Relaxed structures from a DFT study of an O vacancy near the interface of HfO2/SiO2 on Si(001) (model 2)

They can include metastable forms and reference structures, such as a clean host or a free molecule. Learned potentials proposed many of the starting structures, and made any amorphous part.

A periodic cell (H4Hf33O129Si122), relaxed in HSE06:
288
Lattice="10.8885 0 0 0 10.8885 0 -0.2638 -0.329 39.0348" pbc="T T T"
O 7.952 7.984 0.194
O 2.718 8.071 0.294
O 2.676 2.588 0.368
Si 7.375 1.574 0.593
Si 1.624 6.9 0.61
Si 6.814 6.894 0.648
Si 9.046 9.137 0.607
Si 1.593 1.428 0.734
Si 8.963 3.414 0.7
Si 3.744 3.737 0.797
Si 3.831 9.186 0.751
Si 5.473 2.508 1.804
Si 10.771 7.996 1.788
Si 10.765 2.52 1.943
Si 8.004 5.225 1.869
Si 2.664 10.725 2.046
Si 8.09 10.74 2.046
Si 2.6 5.31 2.074
Si 5.361 8.03 2.081
Si 9.436 6.606 3.201
Si 4.096 1.209 3.291
Si 1.191 3.931 3.337
Si 6.688 3.899 3.292
Si 1.214 9.336 3.276
Si 9.516 1.139 3.38
Si 4.012 6.625 3.4
Si 6.689 9.426 3.401
Si 8.091 2.546 4.642
Si 2.659 2.567 4.617
Si 8.1 7.987 4.622
Si 5.357 5.233 4.706
Si 10.744 5.293 4.677
Si 2.599 8.004 4.663
Si 10.832 10.672 4.728
Si 5.338 10.754 4.752
Si 1.324 1.185 6.008
Si 6.737 1.217 6.05
Si 9.416 3.91 6.034
Si 1.253 6.636 6.022
Si 6.735 6.627 6.005
Si 9.438 9.325 6.048
Si 3.956 9.357 6.045
Si 3.98 3.901 6.054
Si 10.822 2.542 7.35
Si 5.373 2.562 7.407
Si 2.617 5.283 7.386
Si 8.068 5.276 7.391
Si 5.347 7.978 7.36
Si 10.802 7.978 7.405
Si 2.628 10.72 7.413
Si 8.075 10.712 7.388
Si 4.014 1.183 8.739
Si 9.453 1.194 8.725
Si 1.268 3.908 8.734
Si 6.709 9.331 8.727
Si 6.724 3.934 8.777
Si 3.985 6.638 8.755
Si 9.433 6.621 8.751
Si 1.262 9.349 8.764
Si 2.659 2.559 10.069
Si 8.135 2.583 10.107
Si 5.346 5.285 10.125
Si 10.778 5.25 10.096
Si 2.634 8.004 10.134
Si 8.071 7.98 10.101
Si 5.359 10.692 10.078
Si 10.752 10.686 10.096
Si 1.262 1.183 11.351
Si 6.76 1.168 11.371
Si 1.225 6.617 11.443
Si 4.01 3.895 11.472
Si 9.471 3.938 11.547
Si 6.725 6.635 11.486
Si 9.393 9.334 11.498
Si 4.017 9.371 11.493
Si 5.443 2.492 12.745
Si 2.584 10.769 12.745
Si 0.019 2.516 12.796
Si 2.597 5.267 12.775
Si 10.737 7.939 12.843
Si 8.03 10.74 12.826
Si 8.045 5.29 12.911
Si 5.416 8.03 12.857
Si 3.969 1.246 14.071
Si 9.489 1.181 14.103
Si 3.998 6.619 14.08
Si 1.259 9.355 14.076
Si 1.369 3.848 14.219
Si 6.727 3.805 14.224
Si 9.341 6.687 14.343
Si 6.661 9.477 14.305
Si 4.954 4.886 15.295
Si 3.387 3.107 15.408
Si 10.538 4.93 15.37
Si 2.802 8.165 15.354
Si 10.649 10.533 15.418
Si 8.379 2.659 15.533
Si 4.872 10.536 15.523
Si 8.279 8.46 15.68
O 9.42 3.863 15.889
O 3.868 9.292 15.879
O 9.531 9.462 15.986
H 0.409 0.277 16.599
O 2.079 7.47 16.634
H 5.256 5.237 16.711
O 0.442 5.345 16.708
O 8.061 1.894 16.936
O 5.051 0.393 16.971
O 3.792 2.698 16.976
O 7.566 8.325 17.168
Si 1.188 6.477 17.523
Si 4.648 1.675 17.891
O 0.023 7.348 18.216
Si 7.611 1.456 18.433
O 2.136 5.634 18.536
O 7.575 10.707 18.498
O 6.086 2.058 18.578
Si 7.577 9.096 18.602
O 3.597 1.482 19.139
O 3.9 7.423 19.082
O 8.888 8.597 19.421
O 4.148 9.954 19.4
O 6.321 8.538 19.494
O 8.644 2.023 19.55
Si 10.34 7.894 19.61
Si 3.07 6.183 19.717
Si 4.749 8.542 19.877
Si 3.63 0.325 20.236
O 4.17 5.163 20.274
O 0.565 8.773 20.31
O 10.462 3.797 20.581
O 9.953 6.596 20.569
Si 9.643 2.393 20.812
O 6.772 5.795 20.79
O 2.016 6.569 20.915
O 2.219 -0.113 20.951
O 10.728 1.15 21.004
Si 5.408 5.111 21.31
O 4.243 8.372 21.426
O 4.578 0.671 21.483
O 5.566 3.564 21.698
Hf 8.255 6.706 21.706
Hf 1.953 8.508 21.731
Hf 0.24 5.239 21.833
O 6.979 10.465 21.753
Si 1.012 0.546 21.927
O 8.776 2.441 22.189
O 9.091 8.65 22.264
Si 5.675 0.208 22.532
O 6.815 7.946 22.656
Si 7.682 9.349 22.703
O 0.678 10.019 22.702
O 9.198 5.444 22.809
O 5.074 5.755 22.82
O 1.658 1.585 22.935
O 0.572 7.363 22.988
O -0.004 3.718 23.082
O 2.028 5.025 23.143
O 6.06 1.478 23.473
O 2.919 8.18 23.532
Hf 5.412 3.524 23.634
Hf 4.92 7.722 23.649
O 5.366 9.968 23.683
Hf 9.118 3.324 23.932
Hf 10.377 8.859 24.044
Hf 1.618 3.192 24.136
O 8.084 10.028 24.113
O 3.682 2.819 24.334
O 7.205 3.983 24.287
Hf 1.962 6.562 24.483
O 8.959 7.721 24.991
Hf 6.686 0.394 25.248
O -0.123 2.415 25.222
O 3.816 6.56 25.206
O 8.275 1.858 25.28
O 6.144 7.522 25.308
O 0.652 5.23 25.376
O 0.059 10.247 25.433
O 0.659 7.828 25.625
O 5.228 4.387 25.872
O 9.098 4.481 25.923
O 5.83 1.979 26.126
Hf 9.973 6.337 26.138
O 2.05 3.342 26.155
Hf 9.816 0.835 26.306
Hf 3.933 2.768 26.436
Hf 7.18 3.602 26.412
Hf 7.517 8.564 26.452
O 5.717 10.052 26.47
O 8.222 10.491 26.564
Hf 5.176 6.303 26.788
Hf 0.231 3.706 27.04
O 3.097 8.821 27.242
Hf 1.195 9.408 27.161
O 3.375 1.004 27.302
O 8.983 7.562 27.491
O 6.846 5.228 27.55
O 9.75 2.319 27.701
O 0.094 0.059 27.889
O 10.696 5.538 27.88
O 6.303 7.774 27.859
Hf 4.494 10.146 28.164
O 7.233 2.787 28.322
O 3.888 3.537 28.341
O 3.835 6.232 28.282
O 1.132 2.725 28.547
O 0.756 7.999 28.488
O 6.473 10.128 29.098
Hf 2.932 1.93 29.203
O 2.354 10.031 29.245
Hf 9.933 7.107 29.308
Hf 2.722 7.746 29.307
O 4.628 0.849 29.475
Hf 10.545 1.371 29.464
Hf 7.165 4.489 29.537
Hf 6.638 1.262 29.619
O 8.645 0.754 29.681
O 4.48 8.619 29.659
O 8.868 5.441 29.778
Hf 6.421 8.149 29.897
Hf 4.137 4.825 30.041
O 5.947 6.043 30.008
O 8.576 8.436 30.095
O 5.65 3.21 30.291
O 1.545 1.268 30.512
O 2.714 6.072 30.561
O 2.906 3.313 30.833
O 10.553 10.498 30.805
O -0.165 6.422 31.018
O 10.51 2.85 31.053
O 1.79 8.241 31.12
Hf 1.676 10.212 31.219
Hf 8.589 10.287 31.285
O 7.849 3.787 31.376
O 7.048 1.111 31.557
Hf 9.693 4.707 31.595
O 6.823 9.198 31.706
Hf 1.393 2.752 32.037
O 3.401 10.331 32.15
O 4.94 4.79 32.153
Hf 6.138 2.882 32.332
Hf 1.521 6.56 32.295
O 0.789 4.598 32.518
O 5.374 7.473 32.629
O 1.187 0.785 32.933
O 4.691 1.608 32.861
Si 4.733 6.06 33.174
Si 6.234 8.751 33.165
O 9.05 10.158 33.236
Si 4.23 0.142 33.327
O 8.968 5.338 33.305
O 3.167 6.294 33.383
O 0.474 7.634 33.593
O 5.381 9.974 33.8
O 6.478 3.34 34.21
O 7.456 8.367 34.163
O 1.588 2.665 34.414
Si 1.712 0.971 34.452
O 5.602 5.812 34.501
O 3.201 0.404 34.603
Si 8.779 9.285 34.591
Si 9.178 5.15 34.882
O 10.16 3.848 35.064
Si -0.173 7.751 35.06
Si 6.33 4.566 35.224
O 9.881 6.435 35.532
O 0.774 0.417 35.636
Si 0.782 3.613 35.55
O 7.819 4.943 35.721
O 1.558 4.982 35.767
O 8.212 10.176 35.854
O 1.145 7.625 36.097
O 5.379 4.324 36.506
Si 1.815 6.274 36.733
O 0.753 2.689 36.876
O 3.442 6.274 36.931
Si 0.278 1.145 37.011
O 9.573 1.065 37.144
Si 8.474 -0.115 37.324
Si 4.588 5.278 37.54
O 7.193 0.559 38.092
O 1.07 5.958 38.155
O 0.927 0.462 38.312
O 9.131 9.603 38.253
H 9.087 3.481 38.358
O 5.69 6.138 38.363
O 3.863 4.213 38.491
H 4.188 9.444 38.57

A periodic cell (H4Hf33O129Si122, charge +1, net moment 1 μB), relaxed in HSE06:
288
Lattice="10.8885 0 0 0 10.8885 0 -0.2638 -0.329 39.0348" pbc="T T T"
O 2.733 7.933 0.087
O 7.98 7.96 0.2
O 2.684 2.55 0.347
Si 9.012 9.175 0.566
Si 6.936 6.818 0.743
Si 3.857 9.125 0.746
Si 1.558 1.442 0.751
Si 7.387 1.643 0.764
Si 9.005 3.417 0.835
Si 3.792 3.625 0.873
Si 1.552 6.738 0.937
Si 10.733 8.043 1.83
Si 5.488 2.465 1.947
Si 10.798 2.496 2.038
Si 8.071 5.21 2.011
Si 2.639 10.671 1.997
Si 5.378 7.949 2.071
Si 8.113 10.728 2.078
Si 2.705 5.198 2.217
Si 4.09 1.115 3.324
Si 9.477 6.607 3.291
Si 1.237 9.308 3.304
Si 9.537 1.102 3.44
Si 1.228 3.865 3.442
Si 6.711 3.878 3.388
Si 6.705 9.375 3.4
Si 4.067 6.596 3.476
Si 2.687 2.486 4.668
Si 8.112 2.504 4.68
Si 10.789 5.272 4.734
Si 2.614 7.969 4.674
Si 8.107 7.96 4.66
Si 5.399 5.207 4.782
Si -0.033 10.641 4.765
Si 5.353 10.682 4.771
Si 1.342 1.138 6.059
Si 6.748 1.169 6.062
Si 4.003 3.851 6.083
Si 9.437 3.873 6.061
Si 1.289 6.61 6.062
Si 6.767 6.601 6.062
Si 3.97 9.305 6.072
Si 9.454 9.292 6.074
Si -0.05 2.505 7.373
Si 5.394 2.515 7.423
Si 2.639 5.237 7.406
Si 8.094 5.235 7.42
Si 5.36 7.938 7.39
Si 10.818 7.94 7.423
Si 2.649 10.67 7.44
Si 8.089 10.676 7.401
Si 9.462 1.158 8.736
Si 6.723 9.296 8.741
Si 4.031 1.143 8.754
Si 1.282 3.871 8.751
Si 6.741 3.89 8.79
Si 4 6.592 8.773
Si 9.455 6.581 8.769
Si 1.276 9.307 8.783
Si 2.671 2.519 10.076
Si 8.148 2.542 10.118
Si 5.358 5.239 10.134
Si 10.793 5.21 10.111
Si 8.083 7.939 10.105
Si 2.645 7.959 10.145
Si 10.76 10.647 10.102
Si 5.372 10.654 10.09
Si 1.269 1.145 11.353
Si 6.772 1.128 11.378
Si 4.018 3.853 11.479
Si 1.236 6.578 11.453
Si 6.734 6.594 11.484
Si 4.025 9.331 11.496
Si 9.402 9.293 11.501
Si 9.48 3.897 11.555
Si 5.448 2.448 12.744
Si 2.586 10.727 12.742
Si 0.024 2.473 12.8
Si 2.605 5.226 12.778
Si 10.743 7.899 12.845
Si 8.04 10.696 12.826
Si 8.045 5.246 12.906
Si 5.426 7.989 12.852
Si 9.495 1.134 14.104
Si 3.967 1.207 14.065
Si 4.008 6.582 14.073
Si 1.259 9.319 14.076
Si 1.367 3.812 14.217
Si 6.725 3.764 14.22
Si 9.336 6.645 14.331
Si 6.665 9.437 14.301
Si 4.957 4.85 15.29
Si 10.515 4.882 15.35
Si 2.81 8.128 15.335
Si 3.386 3.078 15.385
Si 10.649 10.488 15.425
Si 8.37 2.608 15.517
Si 4.871 10.494 15.51
Si 8.281 8.416 15.668
O 9.41 3.809 15.885
O 3.87 9.25 15.887
O 9.529 9.419 16.001
H 0.406 0.227 16.612
O 2.08 7.418 16.612
H 5.254 5.194 16.711
O 0.386 5.313 16.706
O 8.045 1.842 16.928
O 5.057 0.351 16.963
O 3.798 2.673 16.957
O 7.569 8.272 17.168
Si 1.159 6.446 17.478
Si 4.642 1.64 17.86
O 0.007 7.353 18.169
Si 7.591 1.407 18.414
O 2.08 5.586 18.509
O 7.576 10.656 18.512
O 6.07 2.008 18.581
Si 7.551 9.047 18.587
O 3.872 7.363 19.028
O 3.569 1.447 19.096
O 4.1 9.904 19.37
O 8.618 1.977 19.543
O 6.284 8.501 19.478
O 8.821 8.498 19.469
Si 10.322 7.864 19.562
Si 3.04 6.125 19.663
Si 4.708 8.49 19.817
Si 3.615 0.299 20.19
O 4.135 5.098 20.221
O 0.521 8.757 20.286
O 9.966 6.557 20.522
O 10.451 3.733 20.572
O 6.74 5.75 20.721
Si 9.623 2.33 20.786
O 2.213 -0.147 20.93
O 1.995 6.523 20.874
O 10.71 1.092 20.978
Si 5.383 5.054 21.239
O 4.573 0.672 21.421
O 4.185 8.3 21.365
Hf 8.215 6.709 21.58
Hf 1.956 8.468 21.646
O 5.561 3.512 21.655
Hf 0.204 5.207 21.77
O 6.957 10.488 21.842
Si 1.003 0.505 21.893
O 8.777 2.378 22.184
O 9.032 8.693 22.327
Si 5.579 0.175 22.542
O 6.75 7.896 22.552
O 9.117 5.424 22.697
Si 7.575 9.299 22.747
O 0.685 9.975 22.672
O 5.031 5.687 22.76
O 1.617 1.555 22.915
O 0.534 7.29 22.935
O -0.048 3.748 23.098
O 2.024 4.966 23.114
O 5.923 1.427 23.539
O 2.841 8.13 23.468
Hf 5.346 3.583 23.582
Hf 4.856 7.731 23.56
O 5.151 9.863 23.553
Hf 9.069 3.317 23.887
Hf 10.409 8.789 23.942
Hf 1.575 3.153 24.111
O 3.654 2.833 24.334
O 7.153 3.96 24.25
O 7.765 9.851 24.261
Hf 1.939 6.504 24.42
O 8.964 7.665 24.909
O -0.16 2.406 25.214
O 3.769 6.585 25.179
O 6.101 7.534 25.203
Hf 6.622 0.478 25.309
O 8.24 1.878 25.281
O 0.62 5.231 25.369
O -0.066 10.219 25.37
O 0.652 7.81 25.58
O 5.198 4.441 25.832
O 9.067 4.489 25.904
O 2.004 3.348 26.136
Hf 9.952 6.33 26.117
Hf 7.563 8.606 26.239
Hf 9.785 0.847 26.306
O 5.808 2.033 26.267
Hf 3.901 2.844 26.424
Hf 7.146 3.666 26.374
O 5.597 10.125 26.427
O 8.169 10.546 26.587
Hf 5.154 6.375 26.718
Hf 0.209 3.72 27.028
Hf 1.075 9.356 27.027
O 3.337 1.111 27.343
O 2.985 9.006 27.264
O 9.041 7.681 27.421
O 6.824 5.295 27.505
O 9.775 2.31 27.713
O 6.361 7.837 27.69
O 0.108 0.037 27.874
O 10.663 5.567 27.874
Hf 4.451 10.281 28.144
O 3.828 6.372 28.25
O 7.336 2.897 28.297
O 3.845 3.661 28.311
O 0.778 8.062 28.515
O 1.124 2.768 28.557
O 6.481 10.248 29.003
Hf 2.941 2.048 29.226
Hf 9.943 7.2 29.275
Hf 2.724 7.918 29.354
O 4.648 0.978 29.466
Hf 6.65 1.364 29.515
Hf 10.583 1.409 29.47
Hf 7.19 4.596 29.477
O 2.475 10.109 29.475
O 4.55 8.693 29.554
O 8.669 0.784 29.665
Hf 6.491 8.237 29.662
O 8.861 5.578 29.786
O 5.972 6.166 29.931
Hf 4.158 4.963 29.96
O 8.602 8.566 30.055
O 5.669 3.341 30.194
O 1.564 1.336 30.545
O 2.79 6.23 30.579
O 2.891 3.458 30.815
O 10.513 2.922 31.027
O -0.149 6.539 31.015
O 10.528 10.588 31.01
O 1.772 8.345 31.236
Hf 8.535 10.387 31.237
O 7.873 3.882 31.342
Hf 1.746 10.309 31.35
O 6.99 1.204 31.451
Hf 9.689 4.823 31.594
O 6.692 9.135 31.587
Hf 1.397 2.851 32.026
O 5.044 4.879 32.066
Hf 6.183 3.022 32.24
Hf 1.549 6.58 32.274
O 3.535 10.306 32.315
O 0.73 4.668 32.49
O 4.957 7.574 32.701
O 4.669 1.794 32.795
O 1.342 0.886 32.98
Si 5.999 8.728 32.973
Si 4.647 6.008 33.175
O 8.426 -0.28 33.304
O 8.999 5.592 33.275
Si 4.294 0.359 33.351
O 3.087 5.939 33.38
O 5.667 10.265 33.765
O 0.883 7.402 33.953
O 6.594 3.433 34.122
O 7.133 8.47 34.119
O 1.599 2.794 34.423
Si 7.452 10.044 34.416
Si 1.815 1.121 34.515
O 5.583 5.848 34.461
O 3.34 0.604 34.672
O 10.072 3.931 34.924
Si 9.192 5.327 34.851
Si 6.381 4.629 35.168
Si 0.728 6.71 35.378
Si 0.682 3.73 35.483
O 1.367 5.182 35.589
O 10.029 6.489 35.625
O 0.881 0.527 35.667
O 7.82 5.161 35.661
O 7.579 10.432 35.935
O 5.473 4.248 36.44
O 1.528 7.556 36.521
O 0.591 2.813 36.812
O 9.479 1.01 36.898
Si 0.184 1.237 36.971
O 3.698 6.164 37.204
Si 8.286 0.009 37.35
Si 4.83 5.069 37.665
Si 2.276 6.716 37.671
O 7.139 0.756 38.205
O 8.936 9.645 38.153
O 0.744 0.592 38.322
O 1.208 5.753 38.432
O 5.984 5.864 38.436
H 9.113 3.452 38.473
H 4.177 9.331 38.521
O 4.085 3.985 38.552
